DFT results

[RPBE] a single W adatom on one layer of pseudomorphic Zn on Cu(111) (remark: not checked against measurements; the adatom is metastable, as it's lower once it enters or rearranges the surface; functionals disagree on its spin; the added element's arrangement is assumed): adatom migration barrier for hopping in the most favorable direction = 0.643 eV
[PBEsol] single Mo adatom on Ru(0001) with 0.25 ML W substituted into the top layer (remark: not checked against measurements; the added element's arrangement is assumed): adatom migration barrier for hopping in the most favorable direction = 0.931 eV